formula & space group & experiment & method & remark & enthalpy of formation [eV per atom] \\
\hline
Sn$_{3}$Si$_{4}$ & R3m & - & PET-OMAD-S (machine-learned potential) & - & 0.2 \\
Sc$_{5}$Al$_{2}$N$_{7}$ & C2/m & - & PBE & doubtful: it includes the strain energy of another functional's geometry & -1.6 \\
KO4Br & I41/a & KO4Br (Pnma): formation enthalpy = -287.9 kJ/mol (298 K) & RPBE & doubtful: it includes the strain energy of another functional's geometry & -0.1 \\
InSb$_{2}$Se$_{4}$Br & C2/m & - & LDA & doubtful: it includes the strain energy of another functional's geometry & -0.5 \\
InGaAl2O6 & #8 & - & PBEsol & - & -2.3 \\
Hf$_{2}$S$_{2}$SeTe & Pm & - & rev-vdW-DF2 & - & -1.4 \\
RhCu & P-6m2 & - & SevenNet-0 (machine-learned potential) & - & 0.1 \\
TiSnSi$_{2}$O$_{8}$ & P3 & - & PBEsol & - & -2.4 \\
TaNb$_{4}$N$_{5}$ & I4/m & - & PET-MAD-S 1.6 (machine-learned potential) & - & -1.2 \\
Li4MnFe3As4O16 & Pm & - & r2SCAN & not the ground state & -1.7 \\
Nb$_{5}$VAs$_{2}$ & P-4m2 & - & PBEsol & - & -0.4 \\
Pd$_{2}$Au$_{3}$Ag & C2/m & - & LDA & doubtful: it includes the strain energy of another functional's geometry & 0.0 \\
silver copper sulfide & Cmcm & - & PET-OMAD-S+D3(BJ) (machine-learned potential) & - & -0.1 \\
GeSi$_{3}$O$_{8}$ & Cmmm & - & SevenNet-0+D3(BJ) (machine-learned potential) & - & -2.5 \\
WMo & Amm2 & - & MACE-MPA-0 (machine-learned potential) & - & 0.0 \\
KNaSb$_{2}$O$_{6}$ & R3 & - & PBEsol & - & -1.7 \\